Simulation summary

Calculations on an interstitial lithium atom in C (carbon) in Fd3̄m, cubic (defect charge of -1) with DFT-PBEsol (remark: from a small supercell, whose images affect the defect strongly) yield a distance from Li to each of its 6th through 7th closest C neighbors of 1.82 angstrom, a Li–C stretching force constant for the 6th to 7th nearest C atoms of 7.3 eV/Å², a distance from Li to each of its 8th through 9th closest C neighbors of 1.88 angstrom, a Li–C stretching force constant for the 8th to 9th nearest C atoms of 4.9 eV/Å², a Li–C distance (10th nearest C atom) of 2.04 angstrom and a Li–C stretching force constant for the 10th nearest C atom of 2.0 eV/Å².
With DFT-PBEsol, we obtain for an interstitial lithium atom in 4H-silicon carbide in P6₃mc, hexagonal (4H phase, in the +1 charge state) a d(Li–C) for the 4 closest C atoms of 1.89 angstrom, a k_stretch(Li–C) for the 4 nearest C atoms of 5.0 eV/Å², a d(Li–Si) for the 6 closest Si atoms of 2.26 angstrom and a k_stretch(Li–Si) for the 6 nearest Si atoms of 4.7 eV/Å².